Compound	Symmetry	System	Method	Result
VCrIr3	P-1	-	DFT-r2SCAN	size of the spin moment per chromium atom with spin-orbit interaction included 2.35 Bohr magnetons
RbHo(SO4)2	P-3	-	r²SCAN shifted to the HSE06 gap	n⊥c (λ = 589 nm) 1.56; real part of the refractive index for E ∥ c at 589 nm 1.57
Na2RhH5	#62	-	DFT-r2SCAN	electron density-of-states effective mass 4.0 m0; conduction band effective density of states Nc at 300 K 2e+20 cm⁻³; energy separation to the next conduction band 0.00 eV; hole mass 16 m0; hole DOS effective mass 15 m0; effective density of states for holes at T = 300 K 1.5e+21 cm⁻³
Ag2IF·H2O	#4	-	r²SCAN+rVV10	number of 5p electrons per iodine atom in filled states 5.3; occupied I 5p band centre relative to the VBM -2.56 eV; number of 2p electrons per fluorine atom in filled states 5.7; occupied F 2p band centre relative to the VBM -3.68 eV
Bi3Te2Se2	#12	-	r²SCAN+rVV10	ρλ product along the least favorable axis 94.4 ×10⁻¹⁶ Ω m²
ScPdPtSn	#216	-	DFT-r2SCAN	number of 5s electrons per tin atom in filled states 1.4; centroid of the occupied Sn 5s PDOS (EF = 0) -8.41 eV; number of 5p electrons per tin atom in filled states 3.0; centroid of the occupied Sn 5p PDOS (EF = 0) -3.91 eV
ScNb2C3	#62	-	DFT-r2SCAN	ρλ product along the least favorable axis 23.2 ×10⁻¹⁶ Ω m²
Fe4NiPt4	#139	-	DFT-r2SCAN	ħω_p 5.21 eV; vF,rms 4.27 ×10⁵ m/s; λ × ρ0 11.9 ×10⁻¹⁶ Ω m²; smallest intraband plasma frequency 5.07 eV; maximum plasma frequency 5.28 eV; resistivity scaling figure of merit ρλ for the best axis 10.8 ×10⁻¹⁶ Ω m²
RbUSeS	R3m	-	r²SCAN+rVV10	number of 4p electrons per rubidium atom in filled states 6.0; centroid of the occupied Rb 4p PDOS (EF = 0) -12.76 eV; number of 6d electrons per uranium atom in filled states 2.1; number of 5f electrons per uranium atom in filled states 3.1; centroid of the occupied U 5f PDOS (EF = 0) -0.77 eV; number of 4p electrons per selenium atom in filled states 4.7
Zr2GaN	R3m	-	DFT-r2SCAN	mean imaginary part of the interband dielectric function from 800 to 2500 nm 25
Hf2Co2Sn	P4/mbm	-	DFT-r2SCAN	N(EF) 0.24 per eV per atom
La3Al2Ge2	#71	-	DFT-r2SCAN	N(EF) 0.39 per eV per atom
TiV2Cu	#99	-	DFT-r2SCAN	computed electronic band gap 0.00 eV
In12Sn3Bi	#123	-	DFT-r2SCAN	N(EF) including spin-orbit coupling 0.46 per eV per atom
Ba8Sr6Ni	#148	-	DFT-r2SCAN	avg. Bader vol. (Ba) 52.8 Å3; avg. Bader vol. (Sr) 69.8 Å3; avg. Bader vol. (Ni) 43.0 Å3
CsCdZnCl5	#15	-	r²SCAN+rVV10	computed electronic band gap 3.93 eV
C10H10AuClN2S2	C2/c	-	r²SCAN+rVV10	EFG tensor eigenvalue Vzz for N 2.68 ×10²¹ V/m²; N quadrupolar asymmetry parameter ηQ 0.43; abs(CQ) for N 1.32 MHz; maximum nitrogen nuclear quadrupole resonance (NQR) frequency 1.14 MHz; EFG tensor eigenvalue Vzz for S 17.0 ×10²¹ V/m²; S quadrupolar asymmetry parameter ηQ 0.28
Li4GaRh3O8	#166	-	DFT-HSE06	computed energy gap including spin-orbit interaction 3.37 eV
HfZrC2	#166	-	DFT-r2SCAN	abs(CQ) for Zr 0.540 MHz; maximum zirconium nuclear quadrupole resonance (NQR) frequency 0.162 MHz; EFG tensor eigenvalue Vzz for C 0.00 ×10²¹ V/m²
Ta3V3Ir2	Pmm2	-	DFT-r2SCAN	imaginary part of the interband dielectric function at 3 eV 17; imaginary part of the interband dielectric function at 5 eV 12
TiSnS4	#10	-	DFT-HSE06	computed electronic band gap 0.44 eV
Ag14AlSn	Amm2	119Sn Mössbauer spectrum	DFT-r2SCAN	δ(Sn) relative to CaSnO3 or SnO2 2.07 mm/s
KCu3Se2	C2/m	-	DFT-r2SCAN	computed lowest direct bandgap 0.41 eV
Nb7Pt	#166	-	DFT-r2SCAN	reflectivity for light of wavelength 450 nm 58 %; reflectivity for light of wavelength 550 nm 65 %; reflectivity for light of wavelength 633 nm 68 %; reflectivity for light of wavelength 650 nm 68 %
Zr2Ni2SnSb	I-42d	-	DFT-r2SCAN	avg. Bader vol. (Zr) 15.1 Å3; avg. Bader vol. (Ni) 16.3 Å3; avg. Bader vol. (Sn) 24.9 Å3; avg. Bader vol. (Sb) 26.4 Å3
Ca3Pd4Si4	Immm	-	DFT-r2SCAN	hyperbolic bandwidth 0.00 eV; mean imaginary part of the interband dielectric function from 800 to 2500 nm 36
TlTi2Br6	#12	-	r²SCAN+U+rVV10	local magnetic moment on Ti 1.26 Bohr magnetons
LaRuRh2B	P4/mmm	-	DFT-r2SCAN	mean imaginary part of the interband dielectric function from 800 to 2500 nm 23
ThPtSi	I41md	-	DFT-r2SCAN	Re εr at 633 nm wavelength 6.2; optical dielectric constant (imaginary part, 633 nm) 13
CaScZn17	#160	-	DFT-r2SCAN	abs(CQ) for Sc 0.668 MHz; maximum scandium nuclear quadrupole resonance (NQR) frequency 0.143 MHz
Zr2PdZn	#139	-	DFT-r2SCAN	Re εr at 633 nm wavelength -9.7; optical dielectric constant (imaginary part, 633 nm) 11
C10H8O4	C2/c	-	DFT-HSE06	computed electronic band gap 5.63 eV